Computed values

Zn6S5Se (P3m1) by PET-MAD-S 1.6+D3(BJ) (machine-learned potential) → energy of formation -1.0 eV/atom